DFT results

| crystal | symmetry | case | functional | remark | result |
|---|---|---|---|---|---|
| hafnium(IV) oxide | Pca21 | H_{i} | HSE06 | - | minimum H–O interatomic distance in charge state +1 0.97 Å; minimum H–Hf interatomic distance in charge state -1 1.95 Å |
| reaction NiCp(NO)(g) + 2 SiH4(g) → NiSi2(s) + CpH(g) + 7/2 H2(g) + NO(g) | - | - | optB88-vdW//rev-vdW-DF2 | this method missed its lab check, putting depositions too far uphill | reaction energy without zero-point or thermal corrections -0.17 eV; Gibbs free energy of reaction at 200 °C and 1 bar partial pressure of each gas -1.65 eV; Gibbs free energy of reaction at 300 °C and 1 bar partial pressure of each gas -1.94 eV; Gibbs free energy of reaction at 400 °C and 1 bar partial pressure of each gas -2.23 eV |
| an isolated pair of neutral Mn and Ga atoms | - | lowest electronic state found, spin-unrestricted | scalar-relativistic ωB97M-V | unlike r2SCAN's | N↑ − N↓ at 1.1 Å separation 0.00 |
| Cu(111) (clean surface) | - | I atom (bonded to 4 F, and to Cu of the surface) of intact adsorbed IF5, θ = 1.14 nm⁻² | r2SCAN ΔSCF on r2SCAN+rVV10 geometries | not checked against measurements; partly dissociated, with a bond stretched by over 18% | I 3d5/2 chemical shift from iodine bonded to 5 F in the free IF5 molecule, vacuum-referenced by adding the adsorbate-free surface's work function -6.13 eV; I 3d5/2 BE shift due to initial-state effects, relative to I with bonds to 5 F in IF5 vapor, with the adsorbate-free surface's WF added -2.31 eV; relaxation contribution to the I 3d5/2 chemical shift relative to I bonded to 5 F in the free IF5 molecule, after addition of the adsorbate-free substrate's work function -3.82 eV |
| Si dopant on the Al sublattice at the (21-30)-plane 180° domain wall in wurtzite AlN | - | IDB* domain wall, kink-to-kink distance 2½ cells, step carried by the kinks already present, charge state q = +1, planar defect density of 1 per 82 Å² of wall | r2SCAN+rVV10 | not checked against measurements; uncorrected for its images' field, which can attract the wall | defect binding energy at the domain wall, where positive values favour binding 0.094 eV; absolute domain-to-domain energy difference of the defect 0.000 eV |
| gas-phase dissociative ionization e⁻ + TaEtCl4 → TaCl4⁺ + C2H5 + 2 e⁻ | - | - | B2GP-PLYP-D3(BJ)//ωB97X-D3(BJ) | not checked against measurements | reaction threshold energy from thermochemistry at 0 K 9.34 eV |
| dissociation of adsorbed cyclo[CH(O)CHCHCHCH] into adsorbed Cp and O on Rh(211) | - | - | harmonic transition-state theory on optB88-vdW//rev-vdW-DF2 | the same calculation in rev-vdW-DF2 missed its lab check on barriers | log10 of the rate constant of the forward reaction in s⁻¹ at 200 °C 7.3; log10 of the rate constant of the forward reaction in s⁻¹ at 300 °C 8.3; log10 of the rate constant of the forward reaction in s⁻¹ at 400 °C 9.0; log10 of the reverse rate coefficient in s⁻¹ per surface site at 300 °C, for unit coverages of the reacting species -0.4 |
| P42/nmc ZrO2 containing 6.25 cation% Gd, 3.12 cation% Ti and compensating vacancies on 1.56% of O sites | - | no applied stress, one SQS realization with cell contents Zr29Gd2TiO63 | r2SCAN+rVV10 | not checked against measurements | shortest axis of the pseudocubic unit cell 5.105 Å; intermediate pseudocubic lattice constant 5.105 Å; max(apc, bpc, cpc) 5.178 Å |
| hafnium(IV) silicate | I41/amd | V_{Si}, charge -4, atom: Hf with 8 O at 2.05 to 2.32 Å, 2.8 Å from the defect | PBEsol ΔSCF on r2SCAN geometries | such values missed their lab check, which had only other elements; the frozen core may make Hf's shifts 10 to 20% too large | Hf 4f core-level shift (CLS) referenced to the ideal bulk crystal -1.64 eV |
| rutile TiO2 with 1 Al for Ti and 1 P for Ti in 16 formula units | - | lowest arrangement found, stress-free, space group P1, the ideal rutile cell's axes a ≤ b | PBEsol | not checked against measurements; the rutile cell can't hold a distortion that may lower it; undoped rutile TiO2 comes out much too soft; includes local shifts around the defects | average polar displacement of Ti along a 0.037 Å; mean polar off-centring of titanium along the b axis 0.001 Å; mean polar displacement Δ_Ti along c 0.020 Å |
| hafnium(III) nitride | Fm-3m | aluminum diffusing by the vacancy mechanism, Hf-site substitutional–vacancy pair, vacancy also on the Hf site | optB86b-vdW on r2SCAN geometries | not checked against measurements | solute–vacancy binding energy (positive = attractive) 0.25 eV |
| *C2H5 → *CH3CH + *H on Al3Ti(110) (Al-terminated) | - | - | rev-vdW-DF2 | - | C–H distance in the transition state, breaking bond 1.70 Å; imaginary frequency of the transition state (magnitude, rigid slab) 780 1/cm; net adsorbate charge at the transition state from Bader analysis -1.72 e; ZPE correction to Ea,fwd -0.19 eV |
| nitrided SiO2 on the 4H-SiC{0001} faces | - | Si atom (bonded to 3 O at 1.61 to 1.64 Å and 1 Si at 2.57 Å; 1.3 Å from the defect's centre; 4.6 Å into the amorphous SiO2 from the interface at the Si face (0001) of 4H-SiC) at an O vacancy (charge 0; 4.6 Å into the amorphous SiO2 from the interface at the Si face (0001) of 4H-SiC) in a stack | r2SCAN ΔSCF on HSE06 geometries | atoms' shifts narrowly missed their lab check; one small model of the interface; the frozen core made Si's shifts 12% too large in test molecules; includes this model's interface dipole | Si 2p BE shift (reference: mean peak position inside defect-free 4H-SiC) 2.00 eV |
| dissociative electron ionisation of an isolated AlO(OH) molecule into Al(OH)⁺, atomic oxygen and 2 outgoing electrons | - | - | CCSD(T)//ωB97X-D3(BJ) | not checked against measurements | reaction threshold energy from thermochemistry at 0 K 13.32 eV |
| F–H bond cleavage in adsorbed HF on Ru(0001), leaving F* and H* | - | - | harmonic transition-state theory on RPBE//rev-vdW-DF2 | - | log10 of the rate constant of the forward reaction in s⁻¹ at 200 °C 8.4; log10 of the rate constant of the forward reaction in s⁻¹ at 300 °C 9.0; log10 of the rate constant of the forward reaction in s⁻¹ at 400 °C 9.4; log10 of the reverse rate coefficient in s⁻¹ per surface site at 300 °C, for unit coverages of the reacting species 4.7; log10 of the reaction probability per gas-surface collision at 300 °C -5.5 |
| reaction cyclo[CH2CHCHCHCHCH]* → C6H6* + H* on Si-terminated Mo3Si(110) | - | - | optB88-vdW//rev-vdW-DF2 | the same calculation in rev-vdW-DF2 missed its lab check | energy barrier for the surface reaction from the adsorbed initial state 0.99 eV |